Computed values

the aqueous cleavage of the Si-O bond of SiF3-OSi(OH)3 (a cluster model of SiO2) by HF2⁻, no further explicit waters, etchant at 1 mol/L, associative path | DLPNO-CCSD(T)/CBS//B3LYP-D4 plus ωB97M-V/SMD solvation (remark: this method missed its lab check; with so few waters the barrier may be far off) | maximum Gibbs energy rise from the reactants or any minimum to a later transition state at 25 °C 66.4 kJ/mol | per-bond log10 TST rate (rate in s⁻¹) for 1 M etchant at T = 25 °C 1.2
W–O bond cleavage in WO2(OH)-OWO2OH (a cluster model of WO3) by H2SO4 in aqueous solution, 3 further explicit waters, etchant at 1 mol/L, its parts already together, a path on which the metal first binds the new group | r²SCAN-D4/SMD//B3LYP-D4 (remark: this method missed its lab check; the metal has fewer neighbors than in many solids, so may react far more easily than its film; the metal may hold too few waters; ωB97M-V's barriers on metals are below measured ones; forms with a further bridge, which can be much lower, were left out) | maximum Gibbs energy rise from the reactants or any minimum to a later transition state at 25 °C 38.7 kJ/mol | log10 of the Eyring rate constant per bond (s⁻¹) at 25 °C and 1 M preassociated etchant 6.0
aqueous cleavage of the Si-O bond of Si(OH)2-O in the ring Si(OH)2O(SiH2O)2 (a cluster model of strained SiO2) by HO2⁻ (keeping its O-O bond), 3 further explicit waters, etchant at 1 mol/L, associative path | LC-ωPBE-D3(BJ)/SMD//B3LYP-D4 (remark: this method missed its lab check) | maximum Gibbs energy rise from the reactants or any minimum to a later transition state at 25 °C 57.9 kJ/mol | per-bond log10 TST rate (rate in s⁻¹) for 1 M etchant at T = 25 °C 2.7
aqueous-phase Si–F scission of Si(OH)3-F by the OH⁻ ion, 4 further explicit waters, etchant at 1 mol/L, an alternative to the lowest path found, associative path | DLPNO-CCSD(T)/CBS//B3LYP-D4 plus ωB97M-V/SMD solvation (remark: this method missed its lab check) | maximum Gibbs energy rise from the reactants or any minimum to a later transition state at 25 °C 57.8 kJ/mol
aqueous scission of the germanium–oxygen bond in Ge(OGeH3)(OH)2-OGeH3 (a molecular model for GeO2) by HF in the presence of H3O⁺, 3 further explicit waters, etchant at 1 mol/L, its parts already together, an alternative to the lowest path found, associative path | PBE0-D3(BJ)/SMD//B3LYP-D4 (remark: this method missed its lab check) | maximum Gibbs energy rise from the reactants or any minimum to a later transition state at 25 °C 34.3 kJ/mol
Si–N bond cleavage in Si(CH2SiH3)(OH)2-NHSiH3 (SiCN cluster model) by HF with H3PO4 in aqueous solution, 3 further explicit waters, etchant at 1 mol/L, its parts already together, associative path | ωB97M-V/C-PCM//B3LYP-D4 (remark: this method missed its lab check; ωB97M-V's Si-N barriers are far below those from measured etch rates) | maximum Gibbs energy rise from the reactants or any minimum to a later transition state at 25 °C 52.9 kJ/mol | log10 of the Eyring rate constant per bond (s⁻¹) at 25 °C and 1 M preassociated etchant 3.5
the aqueous cleavage of the Si-Si bond of SiHF2-SiH3 (a cluster model of silicon) by acid hydrolysis with H3O⁺, 3 further explicit waters, etchant at 1 mol/L, associative path | r²SCAN-D4/SMD//B3LYP-D4 (remark: this method missed its lab check; probably too high, as the hydronium must stay beside the bond) | maximum Gibbs energy rise from the reactants or any minimum to a later transition state at 25 °C 139.9 kJ/mol | per-bond log10 TST rate (rate in s⁻¹) for 1 M etchant at T = 25 °C -11.7
the aqueous cleavage of the Si-O bond of Si(OH)F2-OH by H2PO4⁻, 3 further explicit waters, etchant at 1 mol/L, associative path | LC-ωPBE-D3(BJ)/SMD//B3LYP-D4 (remark: this method missed its lab check) | maximum Gibbs energy rise from the reactants or any minimum to a later transition state at 25 °C 41.4 kJ/mol | per-bond log10 TST rate (rate in s⁻¹) for 1 M etchant at T = 25 °C 5.5
water attack on cluster-modeled HfO2 (HfF3-OHf(OH)3) with Hf-O bond rupture in aqueous solution, 3 further explicit waters, in pure water, hydrolysis | ωB97M-V/SMD//B3LYP-D4 (remark: this method missed its lab check; the metal has fewer neighbors than in many solids, so may react far more easily than its film; the metal may hold too few waters; ωB97M-V's barriers on metals are below measured ones; forms with a further bridge, which can be much lower, were left out) | maximum Gibbs energy rise from the reactants or any minimum to a later transition state at 25 °C 63.8 kJ/mol | log10 of the reaction rate per bond in 1/s from the Eyring equation for pure water at 25 °C 1.6
water attack on cluster-modeled SnO2 (Sn(OH)F2-OSn(OH)3) with Sn-O bond rupture in aqueous solution, 3 further explicit waters, in pure water, hydrolysis | LC-ωPBE-D3(BJ)/SMD//B3LYP-D4 (remark: this method missed its lab check; the metal has fewer neighbors than in many solids, so may react far more easily than its film; the metal may hold too few waters; ωB97M-V's barriers on metals are below measured ones; forms with a further bridge, which can be much lower, were left out) | maximum Gibbs energy rise from the reactants or any minimum to a later transition state at 25 °C 53.0 kJ/mol | log10 of the reaction rate per bond in 1/s from the Eyring equation for pure water at 25 °C 3.5
Ge–Si oxidation reaction between HO2⁻ and the Ge(SiH3)F2–SiH3 molecular cluster model of SiGe in aqueous solution, 3 further explicit waters, etchant at 1 mol/L, an alternative to the lowest path found, multistep oxidation | ωB97M-V/C-PCM//B3LYP-D4 (remark: this method missed its lab check; rough, as a constrained structure stands in for a saddle; ωB97M-V's barriers for Ge and SiGe are far above those from measured etch rates) | maximum Gibbs energy rise from the reactants or any minimum to a later transition state at 25 °C 58.1 kJ/mol
the aqueous cleavage of the Si-O bond of Si(OH)F2-OH by H2F3⁻, 3 further explicit waters, etchant at 1 mol/L, associative path | LC-ωPBE-D3(BJ)/SMD//B3LYP-D4 (remark: this method missed its lab check) | maximum Gibbs energy rise from the reactants or any minimum to a later transition state at 25 °C 33.1 kJ/mol | per-bond log10 TST rate (rate in s⁻¹) for 1 M etchant at T = 25 °C 7.0
aqueous SiF3-NHSi(CH3)3 + F⁻ reaction (Si–N cleavage, SiCN cluster model), 3 further explicit waters, etchant at 1 mol/L, associative path | ωB97M-V/C-PCM//B3LYP-D4 (remark: this method missed its lab check; ωB97M-V's Si-N barriers are far below those from measured etch rates) | maximum Gibbs energy rise from the reactants or any minimum to a later transition state at 25 °C 46.3 kJ/mol | per-bond log10 TST rate (rate in s⁻¹) for 1 M etchant at T = 25 °C 4.7
the aqueous oxidation of the Si-Si bond of SiF3-SiF3 (a cluster model of silicon) by peracetic acid, 3 further explicit waters, etchant at 1 mol/L, an alternative to the lowest path found, multistep oxidation | ωB97M-V/SMD//B3LYP-D4 (remark: this method missed its lab check) | maximum Gibbs energy rise from the reactants or any minimum to a later transition state at 25 °C 27.4 kJ/mol
aqueous cleavage of the Si-O bond of SiF-O at a corner of the cube Si8O12, whose other corners bear H (a cluster model of SiO2) by water (helped by H3PO4), 3 further explicit waters, etchant at 1 mol/L, associative path | ωB97M-V/SMD//B3LYP-D4 (remark: this method missed its lab check) | maximum Gibbs energy rise from the reactants or any minimum to a later transition state at 25 °C 76.7 kJ/mol | per-bond log10 TST rate (rate in s⁻¹) for 1 M etchant at T = 25 °C -0.6 | Eyring log(k_2/M⁻¹ s⁻¹) per bond at 25 °C and infinite dilution -0.6
Ta–O bond cleavage in TaO(OH)2-OTaO(OH)2 (a cluster model of Ta2O5) by H2SO4 in aqueous solution, 3 further explicit waters, etchant at 1 mol/L, its parts already together, an alternative to the lowest path found, a path on which the metal first binds the new group | ωB97M-V/C-PCM//B3LYP-D4 (remark: this method missed its lab check; the metal has fewer neighbors than in many solids, so may react far more easily than its film; the metal may hold too few waters; ωB97M-V's barriers on metals are below measured ones; forms with a further bridge, which can be much lower, were left out) | maximum Gibbs energy rise from the reactants or any minimum to a later transition state at 25 °C 78.2 kJ/mol
aqueous-phase Si–H hydrolysis by H2O in the Si(SiH3)3-H cluster model of Si, no further explicit waters, etchant at 1 mol/L, direct path with no adduct | PBE0-D3(BJ)/SMD//B3LYP-D4 (remark: this method missed its lab check) | maximum Gibbs energy rise from the reactants or any minimum to a later transition state at 25 °C 182.5 kJ/mol | log10 of the reaction rate per bond in 1/s from the Eyring equation for pure water at 25 °C -19.2
Si–N bond cleavage by aqueous HF2⁻ in the silicon nitride cluster model Si(OH)3-NH2, 2 further explicit waters, etchant at 1 mol/L, associative path | PBE0-D3(BJ)/SMD//B3LYP-D4 (remark: this method missed its lab check; ωB97M-V's Si-N barriers are far below those from measured etch rates) | maximum Gibbs energy rise from the reactants or any minimum to a later transition state at 25 °C 39.5 kJ/mol | per-bond log10 TST rate (rate in s⁻¹) for 1 M etchant at T = 25 °C 5.9
Si-Si scission by NH2O⁻(aq) (Si model cluster: SiH(OH)2-SiH3), 3 further explicit waters, etchant at 1 mol/L, associative path | LC-ωPBE-D3(BJ)/SMD//B3LYP-D4 (remark: this method missed its lab check) | maximum Gibbs energy rise from the reactants or any minimum to a later transition state at 25 °C 47.3 kJ/mol | per-bond log10 TST rate (rate in s⁻¹) for 1 M etchant at T = 25 °C 4.5
HF-induced Hf–N bond rupture in the oxidized hafnium nitride surface model Hf(OH)3-NH2 under aqueous conditions, 3 further explicit waters, etchant at 1 mol/L, a path on which the metal first binds the new group | PBE0-D3(BJ)/SMD//B3LYP-D4 (remark: this method missed its lab check; the metal has fewer neighbors than in many solids, so may react far more easily than its film; the metal may hold too few waters; ωB97M-V's barriers on metals are below measured ones) | maximum Gibbs energy rise from the reactants or any minimum to a later transition state at 25 °C 57.8 kJ/mol | per-bond log10 TST rate (rate in s⁻¹) for 1 M etchant at T = 25 °C 2.7
H2F3⁻ pathway for Si–N cleavage of the SiO_xN_y model cluster Si(OSiH3)(NH2)2-NHSiH3 in water, 3 further explicit waters, etchant at 1 mol/L, associative path | PBE0-D3(BJ)/SMD//B3LYP-D4 (remark: this method missed its lab check; probably overstates the barrier, as another protonated group would leave first; ωB97M-V's Si-N barriers are far below those from measured etch rates) | maximum Gibbs energy rise from the reactants or any minimum to a later transition state at 25 °C 56.8 kJ/mol | per-bond log10 TST rate (rate in s⁻¹) for 1 M etchant at T = 25 °C 2.9
B–N bond breaking in the BN model cluster B(NH2)2–NHB(NH2)2 by H3PO4 in water, 3 further explicit waters, etchant at 1 mol/L, associative path | PBE0-D3(BJ)/SMD//B3LYP-D4 (remark: this method missed its lab check; probably overstates the barrier, as another protonated group would leave first) | maximum Gibbs energy rise from the reactants or any minimum to a later transition state at 25 °C 51.1 kJ/mol | per-bond log10 TST rate (rate in s⁻¹) for 1 M etchant at T = 25 °C 3.8
the aqueous cleavage of the Si-N bond of Si(CH3)3-NHSiH3 (a cluster model of SiCN) by water (helped by NH3), 3 further explicit waters, etchant at 1 mol/L, an alternative to the lowest path found, direct path with no adduct | r²SCAN-D4/SMD//B3LYP-D4 (remark: this method missed its lab check; ωB97M-V's Si-N barriers are far below those from measured etch rates) | maximum Gibbs energy rise from the reactants or any minimum to a later transition state at 25 °C 113.0 kJ/mol
aqueous Si–Si hydrolysis of the silicon model cluster Si(SiH3)(OH)2–SiH3, 4 further explicit waters, in pure water, direct path with no adduct | ωB97M-V/C-PCM//B3LYP-D4 (remark: this method missed its lab check) | maximum Gibbs energy rise from the reactants or any minimum to a later transition state at 25 °C 95.1 kJ/mol | log10 of the reaction rate per bond in 1/s from the Eyring equation for pure water at 25 °C -3.9
Si–N bond cleavage by aqueous H2PO4⁻ in the silicon nitride cluster model Si(NH2)2F-N(SiH3)2, 3 further explicit waters, etchant at 1 mol/L, associative path | ωB97M-V/SMD//B3LYP-D4 (remark: this method missed its lab check; probably overstates the barrier, as another protonated group would leave first; ωB97M-V's Si-N barriers are far below those from measured etch rates) | maximum Gibbs energy rise from the reactants or any minimum to a later transition state at 25 °C 50.6 kJ/mol | per-bond log10 TST rate (rate in s⁻¹) for 1 M etchant at T = 25 °C 3.9
the aqueous cleavage of the Si-H bond of SiH3-H by water (helped by NH3), 3 further explicit waters, etchant at 1 mol/L, an alternative to the lowest path found, associative path | ωB97M-V/SMD//B3LYP-D4 (remark: this method missed its lab check) | maximum Gibbs energy rise from the reactants or any minimum to a later transition state at 25 °C 94.7 kJ/mol
Si-N bond breaking in silicon nitride (modeled by the cluster Si(OH)F2-NHSiH3) by an aqueous etchant of HF plus HCl, 3 further explicit waters, etchant at 1 mol/L, its parts already together, associative path | DLPNO-CCSD(T)/CBS//B3LYP-D4 plus ωB97M-V/SMD solvation (remark: this method missed its lab check; ωB97M-V's Si-N barriers are far below those from measured etch rates) | maximum Gibbs energy rise from the reactants or any minimum to a later transition state at 25 °C 40.3 kJ/mol | log10 of the Eyring rate constant per bond (s⁻¹) at 25 °C and 1 M preassociated etchant 5.7
aqueous oxidation of the Si-As bond of SiF3-AsH2 (a cluster model of arsenic-doped silicon) by HO2⁻, 3 further explicit waters, etchant at 1 mol/L, an alternative to the lowest path found, multistep oxidation | ωB97M-V/C-PCM//B3LYP-D4 (remark: this method missed its lab check; rough, as a constrained structure stands in for a saddle) | maximum Gibbs energy rise from the reactants or any minimum to a later transition state at 25 °C 67.0 kJ/mol
Si–H oxidation in Si(SiH3)2F–H (Si model cluster) by ClO⁻(aq), 3 further explicit waters, etchant at 1 mol/L, multistep oxidation | PBE0-D3(BJ)/SMD//B3LYP-D4 (remark: this method missed its lab check; only the oxidant's O transfer was searched, and its Cl transfer may be much faster) | maximum Gibbs energy rise from the reactants or any minimum to a later transition state at 25 °C 40.6 kJ/mol | per-bond log10 TST rate (rate in s⁻¹) for 1 M etchant at T = 25 °C 5.7
Si-O bond-breaking step in the aqueous etch of Si(CH3)2(OH)-OSi(OH)3 (low-k organosilicate glass cluster model) by two HF, 3 further explicit waters, etchant at 1 mol/L, its parts already together, associative path | ωB97M-V/SMD//B3LYP-D4 (remark: this method missed its lab check) | maximum Gibbs energy rise from the reactants or any minimum to a later transition state at 25 °C 66.6 kJ/mol | log10 of the Eyring rate constant per bond (s⁻¹) at 25 °C and 1 M preassociated etchant 1.1
Ge–Si bond cleavage in GeH2(SiH3)-SiH3 (a cluster model of SiGe) by OH⁻ in aqueous solution, 2 further explicit waters, etchant at 1 mol/L, direct path with no adduct | LC-ωPBE-D3(BJ)/SMD//B3LYP-D4 (remark: this method missed its lab check; ωB97M-V's barriers for Ge and SiGe are far above those from measured etch rates) | maximum Gibbs energy rise from the reactants or any minimum to a later transition state at 25 °C 114.2 kJ/mol | per-bond log10 TST rate (rate in s⁻¹) for 1 M etchant at T = 25 °C -7.2
H3O⁺-assisted cleavage of the Si–N bond of Si(NHSiH3)F2-NHSiH3 (a Si3N4 model cluster) by H3PO4 in water, 3 further explicit waters, etchant at 1 mol/L, its parts already together, an alternative to the lowest path found, associative path | ωB97M-V/C-PCM//B3LYP-D4 (remark: this method missed its lab check; ωB97M-V's Si-N barriers are far below those from measured etch rates) | maximum Gibbs energy rise from the reactants or any minimum to a later transition state at 25 °C 52.4 kJ/mol